* antipolar orthorhombic Pbca Hf0.5Zr0.5O2 with a tin cation fraction of 6.25%, εxx = εyy = -2% referred to the polar phase's (001) plane, this phase's own lowest-energy orientation, one SQS realization, Hf15Zr15Sn2O64: r2SCAN+rVV10 Q_Bader(Sn), mean 2.60 e, Q_Bader(Hf), mean 2.73 e, Q_Bader(Zr), mean 2.69 e, Q_Bader(O), mean -1.35 e